Calculated properties

According to r2SCAN+rVV10, a single Cu adatom on one layer of pseudomorphic Cu on Mo(110) (remark: the added element's arrangement is assumed) has a distance to the nearest Cu atom (at the easiest hop's saddle) of 2.28 Å, a height above the clean surface's outermost atom (at the easiest hop's saddle) of 1.53 Å, a Bader charge (at the easiest hop's saddle) of -0.08 e and a magnitude of its Hirshfeld spin moment (at the easiest hop's saddle) of 0.00 μB.
At the r2SCAN+rVV10 level, a lone copper adatom at a B step on Cu(111) whose edge has nickel in every second site (remark: the added element's arrangement is assumed) shows a distance to the nearest Cu atom (at the step's foot) of 2.35 Å, a Bader charge (at the step's foot) of 0.00 e and a magnitude of its Hirshfeld spin moment (at the step's foot) of 0.00 μB.
At the r2SCAN+rVV10 level, a single ruthenium adatom on two pseudomorphic layers of Cu on Ru(0001) (remark: the adatom is metastable, as it's lower once it enters or rearranges the surface; the added element's arrangement is assumed) shows a distance to the nearest Cu atom (at its lowest site) of 2.35 Å, a height above the clean surface's outermost atom (at its lowest site) of 1.01 Å, a Bader charge (at its lowest site) of -0.05 e and a magnitude of its Hirshfeld spin moment (at its lowest site) of 2.00 μB.
According to PBEsol, a single Cu adatom on a pseudomorphic Cu overlayer one atomic layer thick on Rh(111) (remark: the added element's arrangement is assumed) has a distance to the nearest Cu atom (at its lowest site) of 2.34 Å, a height above the clean surface's outermost atom (at its lowest site) of 1.70 Å, a Bader charge (at its lowest site) of 0.00 e, a magnitude of its Hirshfeld spin moment (at its lowest site) of 0.00 μB and an energy in the hcp hollow less that in the fcc hollow of 0.027 eV.